1. ZnSe, N-on-Se substitution, lowest formation energy configuration for each q: HSE06 (remark: not checked against measurements) isotropic principal value of the elastic dipole (positive if it expands the crystal) (charge -1, Fermi level at the valence band top) -11.6 eV
2. Ge, Se substitutional, lowest formation energy configuration for each q: HSE06 isotropic principal value of the elastic dipole (positive if it expands the crystal) (charge 0) 6.6 eV
3. ZnTe, Sb-on-Zn substitution, lowest formation energy configuration for each q: HSE06 (remark: not checked against measurements) isotropic principal value of the elastic dipole (positive if it expands the crystal) (charge +1, Fermi level at the valence band top) 8.5 eV
4. cubic BAs (F-43m), interstitial Cr, in the lowest form on its migration path: HSE06 (remark: not checked against measurements) isotropic principal value of the elastic dipole (positive if it expands the crystal) (charge +1, Fermi level at the valence band top) 13.8 eV
5. 3C-SiC, complex of a Ge-on-Si substitution and a Si vacancy defect, minimum-energy geometry along the jump path: PBEsol (remark: a rival form or path lies close; not checked against measurements) isotropic principal value of the elastic dipole (positive if it expands the crystal) (charge -1, Fermi level at the valence band top) 6.9 eV